crystal, space group, system, functional, remark, result
monoclinic SnIrTe4, "C2/m, monoclinic", +4.5% strain applied along the [001] axis, DFT (PBEsol), without LO-TO splitting, highest Γ-point phonon frequency 169 cm⁻¹
V4MoAl, P4/mmm, at 6 GPa, MACE-MPA-0 (machine-learned potential), -, volume 13.5 A^3/atom